{"formula": "amorphous In-Ga-Zn oxide (In:Ga:Zn = 5:1:6)", "case": "O atom (of a hydroxyl; neighbours Zn at 2.03 Å (which has 4 O), In at 2.25 Å (6 O), In at 2.33 Å (6 O); H at 0.971 Å; 0.97 Å from the defect) at interstitial H (charge +1; as a hydroxyl; nearest metals Zn at 2.4 Å, Zn at 2.6 Å, In at 2.7 Å, In at 2.9 Å and Zn at 3.0 Å)", "xc": "r²SCAN ΔSCF", "remark": "a learned potential made the glass; without the cell's charged background, about 0.2 eV higher per unit of positive charge", "core-level O 1s binding-energy shift (relative to its element's mean in the defect-free film) [eV]": 2.00}